{"compound": "HfCuGa", "space_group": "#194", "system": "geometry optimized at the r²SCAN level", "method": "HSE06 + Boltzmann transport with a constant mean free path", "remark": "not checked against measurements; the lattice has imaginary phonons at 295 K in one or more functionals", "orbital MR (B ⊥ I, Bλ = 100 T nm, three-axis average) [%]": 1.2, "orbital MR (B ⊥ I, Bλ = 1000 T nm, three-axis average) [%]": 37, "longitudinal orbital magnetoresistance Δρ/ρ at Bℓ = 100 T nm, averaged over three axes [%]": 0.62, "longitudinal orbital magnetoresistance Δρ/ρ at Bℓ = 1000 T nm, averaged over three axes [%]": 15}
{"compound": "LuPd₂Ge", "space_group": "#62", "system": "crystal structure from r²SCAN, lattice constants ordered c < b < a", "method": "HSE06 + Boltzmann transport with a constant mean free path", "remark": "not checked against measurements", "orbital MR (B ⊥ I, Bλ = 100 T nm, three-axis average) [%]": 2.6, "orbital MR (B ⊥ I, Bλ = 1000 T nm, three-axis average) [%]": 73, "longitudinal orbital magnetoresistance Δρ/ρ at Bℓ = 100 T nm, averaged over three axes [%]": 1.3, "longitudinal orbital magnetoresistance Δρ/ρ at Bℓ = 1000 T nm, averaged over three axes [%]": 22}